Simulation summary

MS2 predicts that the (10-11) surface plane of rhombohedral potassium calcium bromide (KCaBr3) in R-3, No. 148 (12.5 Å film) has a theoretical bandgap of 4.71 eV.